{"compound": "InGa2AlS6", "space_group": "C2/c", "system": "(001) surface, 6.2 Å film", "method": "HSE06", "ionization energy [eV]": 7.04}
{"compound": "V₂Pt₃S₃Se₇", "space_group": "Cm", "system": "ultrathin sheet, 1 monolayer", "method": "r2SCAN+D3(BJ)", "remark": "doubtful", "ionization energy [eV]": 5.39}